First-principles data

Calculations on rhombohedral LaMg2Ni9(0001) (R-3m, #166) with r2SCAN yield a surface energy σ of 1.89 J/m2.
With r2SCAN, we obtain for Rb3Ac2AuS4 (P21/m) a heat of formation of -1.79 eV per atom.
With PBE0, we obtain for orthorhombic ScGa3O6 (Pna21, #33) a net magnetic moment μ of 0.00 μB per atom.
With r2SCAN, we obtain for rhombohedral Na3BO3(01-12) (R-3c, #167) an ionization potential (semilocal DFT) of 4.23 eV and an electron affinity (semilocal DFT) of 1.15 eV.